Calculated properties

Compound	Space group	System	Functional	Remark	Specific surface energy [J/m²]
MnFePtNi	R3m	(11-20) surface, 4.0 Å film	MACE-MPA-0 (machine-learned potential)	not the ground state	1.99
NiCuAl	Imm2	(010) surface, 9.8 Å film	DFT-PBE	-	1.82
tetragonal Co2NiSi6 (100)	I4/mmm, #139	3.8 Å thick film	DFT (LDA)	doubtful: it includes the strain energy of another functional's geometry	1.93
orthorhombic MgAg2 (001)	Immm, #71	13.3 Å thick film	DFT-PBE	doubtful: it includes the strain energy of another functional's geometry	0.96
orthorhombic HfTaSi (010)	Pnma, #62	3.6 Å thick film	PET-MAD-S 1.6 (machine-learned potential)	-	2.66
CaF2-type platinum dialuminide (110)	-	12.6 Å thick film	DFT-PBEsol	doubtful: it includes the strain energy of another functional's geometry	1.48
α-lead fluoride (010)	-	7.7 Å thick film	PBE+rVV10L	doubtful: it includes the strain energy of another functional's geometry	0.37
monoclinic AlTaO4 (aluminum tantalate)	P2/c, #13	(001) slab, 7.3 Å thick film	SCAN	doubtful: it includes the strain energy of another functional's geometry	1.79
WC-type NbN	P-6m2	(11-20) surface, 7.3 Å film	PET-OMAD-S (machine-learned potential)	-	2.86
rhombohedral GaTaC2 (11-20)	R3m, #160	5.2 Å thick film	DFT-PBEsol	doubtful: it includes the strain energy of another functional's geometry	2.24
tetragonal TaTe4 (tantalum tetratelluride)	P4/mcc, #124	(100) slab, 19.8 Å thick film	PET-OMat-S (machine-learned potential)	-	0.02
tetragonal IrCuAl4 (100)	I422, #97	12.2 Å thick film	DFT-PBE	-	1.48
W6Cr7	R-3m	(10-11) surface, 12.4 Å film	DFT-r2SCAN	doubtful: it includes the strain energy of another functional's geometry	3.60
hexagonal Ga2AuBi3 (11-20)	P6/mmm, #191	5.4 Å thick film	PBE+D3(BJ)	doubtful: it includes the strain energy of another functional's geometry	0.53
orthorhombic TiCu2 (001)	Cmcm, #63	10.9 Å thick film	PET-OMAD-S (machine-learned potential)	-	1.70
rutile GeO2	P42/mnm	(110) surface, 6.3 Å film	AM05	doubtful: it includes the strain energy of another functional's geometry	0.72